| crystal | theory | unscreened plasma frequency [eV] | Fermi-surface rms average of v_F [×10⁵ m/s] | bulk resistivity × electron mean free path [×10⁻¹⁶ Ω m²] | minimum unscreened plasma frequency [eV] | largest principal plasma frequency [eV] | resistivity–mean free path product along the best axis [×10⁻¹⁶ Ω m²] |
|---|---|---|---|---|---|---|---|
| L10 CuAu | r2SCAN | 8.73 | 12.3 | 8.02 | 8.54 | 8.83 | 7.68 |